compound	space group	case	functional	min. optical phonon freq. at Γ (imag. as negative) [cm⁻¹]
TaTiNi₂Ge₄	No. 99	P = 10 GPa	DFT-HSE06	119.2
CaRh₂GaSi	No. 107	P = 10 GPa	PET-OMat-S (machine-learned potential)	159.5
KMgCuS₂	No. 13	P = 1.5 GPa	DFT-HSE06	49.59
Cu₄Si	No. 87	+1.5% [001] uniaxial strain	DFT-PBEsol	132.6
Ge₃SnS₃Se	No. 160	-	PET-OMAD-S (machine-learned potential)	50.44
Li₂InAlSeS₃	No. 1	(001) in-plane biaxial strain of +0.8%	DFT-r2SCAN	90.45
ZrV₂CuN	No. 123	at the lattice parameters of ZrTi₂CuN	PET-OMAD-S (machine-learned potential)	100.2
CuAgSn₂N₂O₂	No. 6	at the lattice parameters of CuAgGe₂N₂O₂	DFT-r2SCAN	-39.85